DFT results

L12 AuPd<sub>3</sub> [Pm-3m, cubic] was studied in DFT-PBE, where its computed band gap equals 0.00 eV.